Computed values

According to PBEsol, silicon nitride (No. 176) (β-Si3N4-type phase, (01-10)[0001] slip system, shear with all other strains free to relax) (remark: the same calculation in r2SCAN missed its lab check) has a theoretical shear strength at the first true-stress peak of 17.8 GPa.